PET-MAD-S 1.6 (machine-learned potential) predicts that Ba3RaPd2O6 (C2) (remark: doubtful: the cell and its end members may not have kept one structure) has an energy of mixing from Ra2PdO3 and Ba2PdO3 in the Immm structure of -17.40 meV/atom.